Computed values

Within DFT-r2SCAN, Ru3Ta5 in Cmmm, No. 65 is found to have a formation energy of -0.36 eV per atom. NiAu6Zn2 in C2/m was studied in DFT-r2SCAN, where its C_abs/V of a small sphere in water (400–700 nm) equals 24 μm²/μm³ and its C_abs/V of a small sphere in water (700–1350 nm) equals 3.0 μm²/μm³.